Computed values

* LaYW₂C₃ (Cm, monoclinic): r²SCAN hyperbolic window width 0.00 eV, average imaginary part of the interband relative permittivity (800–2500 nm) 33
* CaLaFeTaO₆ (Pc, monoclinic): r²SCAN+U ΔE_hull 0.0 meV atom⁻¹, crystal density 6.75 g/cm^3, E_form (SOC) -3.161 eV/atom
* Ti₅Sn₃P (P6₃/mcm, hexagonal): r²SCAN imaginary dielectric function ε2 (interband only) at 0.5 eV 47, imaginary dielectric function ε2 (interband only) at 0.75 eV 36, imaginary dielectric function ε2 (interband only) at 1 eV 31, imaginary dielectric function ε2 (interband only) at 1.25 eV 29, imaginary dielectric function ε2 (interband only) at 1.5 eV 28, imaginary dielectric function ε2 (interband only) at 2 eV 17
* SrZnMn(PO₄)₂ (P1̄, triclinic): r²SCAN+U average QTAIM charge of Sr 1.72 e, average QTAIM charge of Zn 1.40 e, average QTAIM charge of Mn 1.58 e, average QTAIM charge of P 3.86 e, average QTAIM charge of O -1.55 e